Calculated properties

DFT (PBEsol) gives Fe7Co (space group I4/mmm) a transverse sound velocity v_t of the polycrystalline aggregate of 3.427 km s⁻¹ and a Debye temperature from elastic wave velocities of 512.8 K.
HSE06 hybrid DFT predicts that the (010) surface of In6Ga2Bi (space group C2/m) (7.0 Å film) has a calculated band-gap energy of 0.00 eV.